DFT results

* KAl2NbO6(001) surface (C2/c, #15), film 5.7 angstroms in thickness: r²SCAN VBM depth below vacuum 6.3 eV
* w-indium nitride(10-10) surface, film 6.1 angstroms in thickness: HSE06 VBM depth below vacuum 5.7 eV
* RbTlO(010) surface (C2/m, #12), film 11.0 angstroms in thickness: HSE06 VBM depth below vacuum 3.4 eV
* CoVO4(100) surface (C2/m, #12), film 11.0 angstroms in thickness: r2SCAN+rVV10 VBM depth below vacuum 8.2 eV
* KZnP (P63/mmc), (11-20) surface, 8.1 Å film: rVV10 VBM depth below vacuum 3.9 eV
* scheelite-type YVO4 (I41/a), (101) surface, 4.6 Å film: PBEsol VBM depth below vacuum 7.0 eV
* InGaS2Se (Cmc21), sheet, 3 layers: rVV10 VBM depth below vacuum 6.4 eV
* HfMoO4 (I41/amd), (110) surface, 3.5 Å film: r²SCAN VBM depth below vacuum 3.9 eV
* Bi2Se2Te, 2D sheet: LDA (remark: doubtful) VBM depth below vacuum 5.6 eV
* Cr2TeO6 (P42/mnm), (001) surface, 13.7 Å film: HSE03 VBM depth below vacuum 8.2 eV
* FePb2C6N6 (P-3), sheet, 1 layer: LDA+U (remark: doubtful) VBM depth below vacuum 5.5 eV
* Na2US3(010) surface (C2/m, #12), film 5.9 angstroms in thickness: HISS VBM depth below vacuum 5.7 eV
* MgTe2 (Pnnm), (010) surface, 7.0 Å film: r²SCAN VBM depth below vacuum 5.1 eV
* RbAgHgSe2(010) surface (C2/m, #12), film 6.6 angstroms in thickness: LDA VBM depth below vacuum 4.2 eV
* ScCuSnS3 (Cmc21), (110) surface, 10.8 Å film: HSE06 VBM depth below vacuum 5.6 eV
* BaTiS4 (C2/c), (001) surface, 8.3 Å film: HISS VBM depth below vacuum 6.1 eV